Computed values

Compound & Space group & Method & Remark & Result \\
\hline
YAl & Cmcm & DFT-HSE06 & doubtful: it relaxed to a cell whose proportions differ from the given one's by over 8%; without LO-TO splitting & highest-frequency Γ mode without LO–TO splitting 323 cm-1 \\
Zr$_2$HfS$_4$Se$_2$ & #8 & rVV10 & doubtful & electron effective mass m* 0.63 m_0 \\